Calculations on WV2Si2 (P4/mbm, #127) with MACE-MPA-0 (machine-learned potential) yield a stiffness matrix element C44 of 143.4 GPa, a ν (Hill average) of 0.262, a polycrystalline longitudinal elastic wave velocity v_l of 6.777 km/s, a polycrystalline transverse sound velocity of 3.851 km/s and a Debye temperature derived from elastic moduli of 536.7 K.
With PET-OMAD-S (machine-learned potential), we obtain for AlTlZnS4 (I-4, #82) a stiffness matrix element C44 of 27.14 GPa, a ν (Hill average) of 0.263, a polycrystalline longitudinal elastic wave velocity v_l of 3.860 km/s, a polycrystalline transverse sound velocity of 2.188 km/s and a Debye temperature derived from elastic moduli of 258.2 K.
With PBEsol, we obtain for In2Rh (I4/mcm, #140) a stiffness matrix element C44 of 48.45 GPa, a free-carrier plasma energy averaged over all directions of 6.625 eV, an ω_p (basal plane) of 7.257 eV, a c-axis Drude plasma frequency of 5.135 eV, a (ρλ)_avg over directions of 9.391 10⁻¹⁶ Ω m² and a product of resistivity and electron mean free path in the ab plane of 7.954 10⁻¹⁶ Ω m².
With PET-OMat-S (machine-learned potential), we obtain for Zn3CdBe2Se6 (P3m1, #156) a stiffness matrix element C44 of 25.20 GPa, a ν (Hill average) of 0.290, a polycrystalline longitudinal elastic wave velocity v_l of 4.400 km/s, a polycrystalline transverse sound velocity of 2.394 km/s and a Debye temperature derived from elastic moduli of 281.8 K.
Calculations on MnAu5 (P-62m) with PET-OMat-S (machine-learned potential) yield a stiffness matrix element C44 of 22.83 GPa, a ν (Hill average) of 0.410, a polycrystalline longitudinal elastic wave velocity v_l of 3.104 km/s, a polycrystalline transverse sound velocity of 1.210 km/s and a Debye temperature derived from elastic moduli of 157.3 K.
Calculations on Pt2LaCaAs2 (P-3m1, #164) with SevenNet-0 (machine-learned potential) yield a stiffness matrix element C44 of 19.37 GPa, a ν (Hill average) of 0.374, a polycrystalline longitudinal elastic wave velocity v_l of 3.369 km/s, a polycrystalline transverse sound velocity of 1.512 km/s and a Debye temperature derived from elastic moduli of 180.3 K.
With PET-OMat-S (machine-learned potential), we obtain for Bi2AsN (P4/mmm, #123) a stiffness matrix element C44 of 23.08 GPa, a ν (Hill average) of 0.307, a polycrystalline longitudinal elastic wave velocity v_l of 3.882 km/s, a polycrystalline transverse sound velocity of 2.050 km/s and a Debye temperature derived from elastic moduli of 241.2 K.
With PET-OMAD-S (machine-learned potential), we obtain for SnAuAg (R-3m, #166) a stiffness matrix element C44 of 11.96 GPa, a ν (Hill average) of 0.412, a polycrystalline longitudinal elastic wave velocity v_l of 2.849 km/s, a polycrystalline transverse sound velocity of 1.101 km/s and a Debye temperature derived from elastic moduli of 134.7 K.
With HSE06, we obtain for AlMnCo2 (P4/mmm, #123) (remark: doubtful) a stiffness matrix element C44 of 126.6 GPa, a ν (Hill average) of 0.214, a polycrystalline longitudinal elastic wave velocity v_l of 5.616 km/s, a polycrystalline transverse sound velocity of 3.388 km/s and a Debye temperature derived from elastic moduli of 478.2 K.
With MACE-MPA-0 (machine-learned potential), we obtain for Al3PdHf2 (R-3m, #166) a stiffness matrix element C44 of 81.17 GPa, a ν (Hill average) of 0.252, a polycrystalline longitudinal elastic wave velocity v_l of 5.269 km/s, a polycrystalline transverse sound velocity of 3.035 km/s and a Debye temperature derived from elastic moduli of 388.7 K.
Calculations on SnIn2Se (I-42d, #122) with PBEsol yield a stiffness matrix element C44 of 21.48 GPa, a ν (Hill average) of 0.325, a polycrystalline longitudinal elastic wave velocity v_l of 3.330 km/s, a polycrystalline transverse sound velocity of 1.695 km/s and a Debye temperature derived from elastic moduli of 177.0 K.
With PET-OMAD-S+D3(BJ) (machine-learned potential), we obtain for Na2KCsSe2 (P4mm, #99) a stiffness matrix element C44 of 8.02 GPa, a ν (Hill average) of 0.307, a polycrystalline longitudinal elastic wave velocity v_l of 3.249 km/s, a polycrystalline transverse sound velocity of 1.716 km/s and a Debye temperature derived from elastic moduli of 186.3 K.